DFT results

optB88-vdW//rev-vdW-DF2 predicts that the formation of Al* and H* from AlH* on an Al₃Ta(110) slab with Al termination (remark: the same calculation in rev-vdW-DF2 missed its lab check) has an activation barrier from the adsorbed reactant of 0.03 eV.
RPBE//rev-vdW-DF2 predicts that the reaction Al(N(CH3)2)(hfac)* → Al(hfac)* + N(CH3)2* on Al-terminated θ-CuAl2(001) (hfac: hexafluoroacetylacetonate) (remark: the barrier may be far too high, as the path may not begin at the reactant's lowest pose) has an activation barrier from the adsorbed reactant of 1.45 eV.
r2SCAN+rVV10//rev-vdW-DF2 predicts that the reaction Ti(N(CH3)2)2Cp(NH)* → Ti(N(CH3)2)2CpN* + H* on N/Ti-terminated TiN(100) (remark: the same calculation in rev-vdW-DF2 missed its lab check) has an activation barrier from the adsorbed reactant of 1.64 eV.
rev-vdW-DF2 predicts that the reaction EtCpH* → (EtCp)* + H* on Al/Ir-terminated IrAl(110) (EtCpH: 1-ethylcyclopentadiene) (remark: this method missed its lab check) has an activation barrier from the adsorbed reactant of 1.01 eV and an energy of the transition state relative to the gas-phase reactant of -1.08 eV.
rev-vdW-DF2 predicts that the reaction Mo(CH3NCH2)* → Mo* + CH3NCH2* on Mo(110) (remark: this method missed its lab check) has an activation barrier from the adsorbed reactant of 0.49 eV.
RPBE//rev-vdW-DF2 predicts that the reaction CC(O)O* → CO2* + C* on Rh(211) has an activation barrier from the adsorbed reactant of 0.77 eV.
RPBE//rev-vdW-DF2 gives the reaction SiF₂I(a) → SiFI(a) + F(a) on RhSi(011) in the MnP structure with Si termination (axes b < a < c) an activation barrier from the adsorbed reactant of 0.39 eV.
RPBE//rev-vdW-DF2 predicts that the reaction RuO(MeCp)* → RuO* + (MeCp)* on Ru(0001) (remark: DFT didn't follow the whole path) has an activation barrier from the adsorbed reactant of 1.94 eV.
r2SCAN+rVV10//rev-vdW-DF2 gives hydrogen transfer from adsorbed SiH₃F to the Si-terminated (101̄1) surface of hexagonal MoSi₂ to form adsorbed SiH₂F (remark: the same calculation in rev-vdW-DF2 missed its lab check; the saddle is mainly another motion than the bond's breaking) an activation barrier from the adsorbed reactant of 0.24 eV and an energy of the transition state relative to the gas-phase reactant of -0.03 eV.
r2SCAN+rVV10//rev-vdW-DF2 predicts that the reaction cyclo[CH(SiI)CHCHCHCH]* → cyclo[CH(Si)CHCHCHCH]* + I* on Si-terminated TaSi2(10-12) (remark: the same calculation in rev-vdW-DF2 missed its lab check; the barrier may be too low, as DFT didn't follow the whole path) has an activation barrier from the adsorbed reactant of 0.06 eV.
RPBE//rev-vdW-DF2 predicts that NCHO(a) → NCO(a) + H(a) on the Cu(111) facet has an activation barrier from the adsorbed reactant of 0.90 eV.
r2SCAN+rVV10//rev-vdW-DF2 predicts that the reaction WF6* → WF5* + F* on Si-terminated tetragonal WSi2(112) (remark: the same calculation in rev-vdW-DF2 missed its lab check; the saddle is mainly another motion than the bond's breaking) has an activation barrier from the adsorbed reactant of 0.08 eV and an energy of the transition state relative to the gas-phase reactant of -1.36 eV.
rev-vdW-DF2 gives Al(CH₃CH(CH₂)CH₃)F* decomposition to Al(CH₃CH(CH₂)CH₃)* + F* on the aluminum-terminated (110) surface of Al₃Ti (remark: this method missed its lab check) an activation barrier from the adsorbed reactant of 0.52 eV.
optB88-vdW//rev-vdW-DF2 predicts that the reaction Ni(CH3C(CH2)CH3)Cl* → NiCl* + CH3C(CH2)CH3* on Al/Ni-terminated NiAl(110) (remark: the same calculation in rev-vdW-DF2 missed its lab check; only an estimate, as no saddle converged) has an activation barrier from the adsorbed reactant of 1.37 eV.
rev-vdW-DF2 gives Ta(NH)Br₃* → Ta(NH)Br₂* + Br* on the N-terminated ε-TaN(101̄1) surface (remark: this method missed its lab check) an activation barrier from the adsorbed reactant of 0.08 eV.
rev-vdW-DF2 predicts that AlH₂(N(CH₃)₂)(ads) → AlH₂(ads) + N(CH₃)₂(ads) on RhAl(110) (Al/Rh-terminated) (remark: this method missed its lab check) has an activation barrier from the adsorbed reactant of 0.86 eV and an energy of the transition state relative to the gas-phase reactant of -2.33 eV.
RPBE//rev-vdW-DF2 gives the reaction star-C4* → CCC* + C* on Co/Si-terminated CoSi(100) (star-C4: three bare carbon atoms around a fourth) an activation barrier from the adsorbed reactant of 1.48 eV.
r2SCAN+rVV10//rev-vdW-DF2 gives the reaction H2* → 2 H* on Si/Ti-terminated C54-TiSi2(131) (axes a < b < c) (remark: the same calculation in rev-vdW-DF2 missed its lab check) an activation barrier from the adsorbed reactant of 0.42 eV and an energy of the transition state relative to the gas-phase reactant of -0.01 eV.
r2SCAN+rVV10//rev-vdW-DF2 gives the reaction Al(C2H5)I2* → AlI2* + C2H5* on Al-terminated γ-TiAl(110) (remark: the same calculation in rev-vdW-DF2 missed its lab check; the saddle has no imaginary mode on a rigid slab; the slab's lower magnetic state isn't used) an activation barrier from the adsorbed reactant of 0.23 eV and an energy of the transition state relative to the gas-phase reactant of -1.86 eV.
rev-vdW-DF2 gives Ir(cyclo-CH₂CHCHCHCHCH)* → Ir* + cyclo-CH₂CHCHCHCHCH* on Ir(211) (remark: this method missed its lab check; a lower path, on which other bonds change too, may exist) an activation barrier from the adsorbed reactant of 0.89 eV.
RPBE//rev-vdW-DF2 predicts that the elementary step *HCO → *CO + *H over Sc/Si-terminated ScSi(010) (lattice parameters ordered c < a < b) (remark: the program warned about an electronic state) has an activation barrier from the adsorbed reactant of 0.53 eV.
rev-vdW-DF2 predicts that the reaction CH* → C* + H* on Mo/N-terminated β-Mo2N(001) (remark: this method missed its lab check) has an activation barrier from the adsorbed reactant of 0.51 eV.